First-principles data

| compound | symmetry | theory | incompressibility [GPa] |
|---|---|---|---|
| TiRuGe | Pnma | DFT (r2SCAN) | 179 |
| CaNi4B | P6/mmm | DFT (PBEsol) | 154 |